We ran r2SCAN on Ac2Cu2O5 (C2/m) and found that its V/N is 15.3 A^3/atom. We ran r2SCAN on Ti3N (P6_322) (remark: doubtful: the average over energy may be far from the value at the Fermi level itself, and can even change the other way) and found that its average DOS within approximately ±0.4 eV of the Fermi level is 0.639 states/eV per atom. When an O_Cl center (site 2 of 2) in Cu2SnCl6 (R3) (1 of 24 replaced) is calculated with rVV10, the substitution energy E_sub is 0.66 eV. We ran rev-vdW-DF2 on BaSn2Ge2 (I4/mmm) and found that its average DOS within approximately ±0.4 eV of the Fermi level is 0.368 states/eV per atom. When a vanadium atom occupying a molybdenum lattice site in MoCoGa (F-43m) (1 of 8 replaced) is calculated with r2SCAN, the calculated energy separation between the highest filled and lowest empty states is 0.000 eV. When the (0001) facet of tricopper germanide (P6_3/mmc) (12.5 Å thin film) is calculated with PBEsol, the workfunction is 4.76 eV. Experimentally, Cu3Ge (ε1, orthorhombic, Pmmn) has a work function of 4.47 eV (film, epitaxial on c-plane sapphire, average, calibrated against HOPG, KPFM). When the (101) facet of Ta3WMo2 (P4/mmm) (6.1 Å thin film) is calculated with r2SCAN, the E_surf is 3.40 J/m^2. When a Na_Ba center (site 1 of 3) in Ba5Ta4O15 (P-3m1) (1 of 5 replaced) is calculated with HLE17, the largest atomic spin magnetic moment is 0.079 μ_B. We ran HSE06 on the (11-20) facet of BaCuBi (P-6m2) (11.6 Å thin film) and found that its electron affinity χ is 2.99 eV. When the (10-10) facet of CoAlF6 (R-3) (7.2 Å thin film) is calculated with HSEsol, the net magnetization is 0.50 μ_B/atom. When Ge substituting for In (site 2 of 3) in In3Ga4AlN8 (R3m) (1 in 9) is calculated with HSE06 (remark: doubtful: it includes the strain energy of another functional's geometry), the substitution energy E_sub is -0.29 eV. When scandium orthoarsenate (Cmcm) is calculated with GAM, the bulk modulus is 79 GPa. When Sn6Se3S2 (C2/m) is calculated with r2SCAN, the V/N is 26.5 A^3/atom. When Sr4Pb4S4TeSe3 (R3m) is calculated with MACE-MPA-0 (machine-learned potential), the ΔEf is -1.28 eV per atom. We ran LDA on Zr substituting for Ag in AgBC4N4 (P-43m) (1 in 4) and found that its calculated width of the largest electronic gap close to EF is 2.664 eV and its calculated energy separation between the highest filled and lowest empty states is 0.000 eV. We ran r2SCAN on the (010) facet of Ba2IrPdIn4 (Amm2) (4.5 Å thin film) and found that its average nearest-neighbour interatomic distance is 2.761 Å, its film thickness (nucleus to nucleus) is 2.630 Å and its separation of the closest pair of atoms is 2.628 Å. We ran PET-MAD-S 1.6 (machine-learned potential) on the (100) facet of In3Al2AsSb4 (I-4m2) (6.7 Å thin film) and found that its E_surf is 0.56 J/m^2. We ran PBEsol on a B_Pt center in moncheite (platinum ditelluride) (1 of 18 replaced) and found that its substitution energy E_sub is 3.11 eV. We ran EAM (force field) on Pd5Au4Ag2 (P-1) and found that its lowest zone-centre optic mode frequency (negative when imaginary) is 55.74 cm^-1. We ran r2SCAN on Mg2ZrTi (P4mm) and found that its ΔEf is 0.02 eV per atom. We ran MACE-MPA-0 (machine-learned potential) on Sc2AgGa2 (P4/mbm) and found that its Voigt–Reuss–Hill shear modulus is 47.00 GPa, its Hill-averaged Young's modulus is 117.1 GPa, its elastic modulus C11 is 137.4 GPa, its elastic modulus C12 is 40.94 GPa, its elastic modulus C13 is 58.12 GPa and its elastic modulus C33 is 103.0 GPa. When the (100) surface of Cu2NiAsS4 (I-42m) (13.0 Å film) is calculated with HSE06, the average DOS within approximately ±0.2 eV of the Fermi level is 0.210 states/eV per atom. We ran N12 on NiPtTe10 (C2/m) (remark: doubtful: it includes the strain energy of another functional's geometry) and found that its mixing energy relative to PtTe5 and NiTe5 in the P2/m structure is 3.742 meV/atom. We ran HSE06 on Rh2Ni3 (Immm) (remark: doubtful: it includes the strain energy of another functional's geometry) and found that its ΔEf is -0.08 eV per atom.